Computed values

YbF3 (Pnma), at 600 K by r2SCAN meta-GGA => size of cubic forces relative to harmonic forces in per cent for classical thermal motion 23, four-phonon percentage of the total scattering rate of heat-carrying phonons 9, percentage contribution of tunneling to thermal conductivity 25
Na$_3$BaSr$_2$Sb$_3$ (Amm2), at 600 K by r²SCAN+rVV10 => size of cubic forces relative to harmonic forces in per cent for classical thermal motion 28, four-phonon percentage of the total scattering rate of heat-carrying phonons 13, percentage contribution of tunneling to thermal conductivity 11
Mn$_2$Si(P$_2$O$_7$)$_2$ (C2/c), at 300 K by r²SCAN+U => size of cubic forces relative to harmonic forces in per cent for classical thermal motion 13, four-phonon percentage of the total scattering rate of heat-carrying phonons 22, percentage contribution of tunneling to thermal conductivity 30
CrAsSe (P2$_1$3), at 600 K by r2SCAN meta-GGA => size of cubic forces relative to harmonic forces in per cent for classical thermal motion 22, four-phonon percentage of the total scattering rate of heat-carrying phonons 7, percentage contribution of tunneling to thermal conductivity 2
AgZnAsS$_3$ (Cc), at 300 K by r2SCAN meta-GGA => size of cubic forces relative to harmonic forces in per cent for classical thermal motion 20, four-phonon percentage of the total scattering rate of heat-carrying phonons 29, percentage contribution of tunneling to thermal conductivity 23
Ba3Se2S (C2/c), at 600 K by r²SCAN+rVV10 => size of cubic forces relative to harmonic forces in per cent for classical thermal motion 26, four-phonon percentage of the total scattering rate of heat-carrying phonons 15
ordered Cd$_{0.2}$Zn$_{0.8}$Te$_{0.8}$Se$_{0.2}$ (Imm2), at 300 K by r²SCAN+rVV10 => size of cubic forces relative to harmonic forces in per cent for classical thermal motion 22, four-phonon percentage of the total scattering rate of heat-carrying phonons 17, percentage contribution of tunneling to thermal conductivity 2
CuRuTeO$_6$ (C2/c), at 300 K by r2SCAN meta-GGA => size of cubic forces relative to harmonic forces in per cent for classical thermal motion 15, four-phonon percentage of the total scattering rate of heat-carrying phonons 11, percentage contribution of tunneling to thermal conductivity 6
SrGe$_2$O$_5$ (Cmce), at 600 K by r2SCAN meta-GGA => size of cubic forces relative to harmonic forces in per cent for classical thermal motion 19, four-phonon percentage of the total scattering rate of heat-carrying phonons 24, percentage contribution of tunneling to thermal conductivity 36
La$_5$Mo$_2$O$_{12}$ (P1), at 300 K by r²SCAN+U => size of cubic forces relative to harmonic forces in per cent for classical thermal motion 17, four-phonon percentage of the total scattering rate of heat-carrying phonons 4, percentage contribution of tunneling to thermal conductivity 10
BiCoO(PO4) (P21/c), at 300 K by r²SCAN+U => size of cubic forces relative to harmonic forces in per cent for classical thermal motion 13, four-phonon percentage of the total scattering rate of heat-carrying phonons 9, percentage contribution of tunneling to thermal conductivity 17
HgAs$_2$O$_6$ (P$\bar{3}$1m), at 300 K by r2SCAN meta-GGA => size of cubic forces relative to harmonic forces in per cent for classical thermal motion 11, four-phonon percentage of the total scattering rate of heat-carrying phonons 7, percentage contribution of tunneling to thermal conductivity 4